Crystal; Symmetry; System; Method; Result
LaPdAl; P-6m2, no. 187; -; optB88-vdW; computed band gap 0.00 eV
BaIrF6; R-3m, no. 166; (11-20) plane strained biaxially by -1.5%; DFT (LDA); "mean density of states in a window of roughly ±0.2 eV centred on EF 0.943 states/eV per atom; spin polarization P close to the Fermi level -92.09 %; highest spin moment of any atom 0.676 Bohr magnetons"